Computed values

crystal, system, theory, remark, result
gaseous SnMe3(SMe), name: (methanethiolato)trimethyltin, ωB97M-V//ωB97X-D3(BJ), not checked against measurements; the ion is at best metastable, EA_ad -0.13 eV; vertical electron detachment energy of the anion 1.34 eV
gaseous NO3, name: the neutral radical of the nitrato ligand, r2SCAN-D4//ωB97X-D3(BJ), this method's mean absolute error is over its lab check's limit, EA_ad 3.56 eV
gaseous OSiMe3, name: trimethylsiloxyl radical, ωB97M-V//ωB97X-D3(BJ), -, EA_ad 2.89 eV
gaseous C7H4F3 (SMILES FC(F)(F)c1[c]cccc1), -, ωB97M-V//ωB97X-D3(BJ), not checked against measurements, EA_ad 1.80 eV